Computed values

Task: estimate the HSE06 with r2SCAN's spin-orbit shift result for ZrNCl on antimonene.
Answer: calculated Eg(antimonene) 1.47 eV and calculated Eg(ZrNCl) 2.88 eV

Q: What does HSE06 with r2SCAN's spin-orbit shift give for In2Se3-down/phosphorene bilayer?
A: The calculated Eg(phosphorene) is 1.55 eV and the calculated Eg(In2Se3-down) is 1.50 eV.